{"compound": "Ni7RhAl8", "space_group": "I4/mmm", "system": "close pair", "method": "DFT-PBEsol", "density of states N(E) averaged over approximately EF ± 0.4 eV [states/eV per atom]": 0.448}
{"compound": "SrZn₂F₆", "space_group": "C2/m, no. 12", "method": "DFT-HSE06", "calculated width of the largest electronic gap close to EF [eV]": 6.853, "calculated electronic gap between occupied and empty levels [eV]": 6.853}